At the HSE06 with spin–orbit coupling level, n-type carriers in In2AsP (P-4m2, #115) shows a highest power factor over relaxation time (300 K) of 0.90 ×10¹⁰ W/(m K² s), a highest power factor over relaxation time (600 K) of 2.5 ×10¹⁰ W/(m K² s) and a highest power factor over relaxation time (900 K) of 4.5 ×10¹⁰ W/(m K² s).